Calculated properties

hydrogenated amorphous silicon carbonitride (a-SiCN:H, 39 at.% H, Si₃₆N₂₂C₂₈H₅₄ cell), reaction Si-N + HBr → Si-Br + H-N of one molecule with one Si-N bond, one typical 1.77 Å Si–N bond, bonded neighbours: 3 N and 1 C for the target Si, 3 Si for the outgoing N, whose back-bonds lie at 118° and 122° to the bond by r2SCAN+rVV10 (remark: the glass is a bond-switching model; the molecule is no longer intact at the start) → zero-point correction to the energy of the molecule beside the bond before it reacts (relative to the free gas and the empty glass) 0.16 eV
hydrogenated amorphous silicon nitride (a-SiN:H, 20 at.% H, Si₄₄N₆₂H₂₆ supercell), reaction Si-H + H2 → Si-H + H2 of one molecule with one Si-H bond, one representative 1.48 Å bond, attacked Si coordinated by 1 H and 3 N, leaving H by 1 Si by r2SCAN+rVV10 (remark: the glass is a bond-switching model) → zero-point correction to the energy of the molecule beside the bond before it reacts (relative to the free gas and the empty glass) 0.11 eV
P2O5-SiO2 glass with an atomic ratio Si:P of 8:1 (model composition Si₃₂P₄O₇₄), reaction P-O + HCl → P-Cl + H-O of one molecule with one P-O bond, breaking one 1.6 Å bond, chosen for its low saddle-point energy, between an attacked P with 4 O ligands and a leaving O linking 2 P at an angle of 133° by r2SCAN+rVV10 (remark: the glass is a bond-switching model) → zero-point correction to the energy of the molecule beside the bond before it reacts (relative to the free gas and the empty glass) 0.06 eV, zero-point correction to the reaction energy (from the free gas and the empty glass) 0.14 eV
organosilicate glass (SiCOH) with two methyl groups to three Si (modelled as Si27C18O45H54), reaction Si-O + HCl → Si-Cl + H-O of one molecule with one Si-O bond, at one 1.62 Å bond picked as typical, with the attacked Si bonded to 3 O and 1 C, and the leaving O to 2 Si at an angle of 150° to the bond by r2SCAN+rVV10 (remark: the glass is a bond-switching model) → zero-point correction to the energy of the molecule beside the bond before it reacts (relative to the free gas and the empty glass) 0.06 eV, zero-point correction to the reaction energy (from the free gas and the empty glass) 0.14 eV
amorphous SiO2, reaction Si-O + NH3 → Si-NH2 + H-O of one molecule with one Si-O bond, at one 1.63 Å bond picked as typical, with the attacked Si bonded to 4 O, and the leaving O to 2 Si at an angle of 126° to the bond by r2SCAN+rVV10 (remark: a learned potential made the glass; other bonds change too) → zero-point correction to the energy of the molecule beside the bond before it reacts (relative to the free gas and the empty glass) 0.19 eV